r2SCAN on HSE06 geometries run on HfO2 (Pca21), Al on Hf's site, charge +1, spin 1, about C1 symmetry, nucleus: Hf with 7 O at 2.08 to 2.22 Å, 2.16 Å from the atom with the most spin (remark: a lower, rearranged state exists; the electron may be partly the host's own; the isotropic part lacks core polarization) finished: isotropic ¹⁷⁷Hf hyperfine coupling a = -9.69 MHz, axial ¹⁷⁷Hf hyperfine coupling b (A∥ = a + 2b) = -0.41 MHz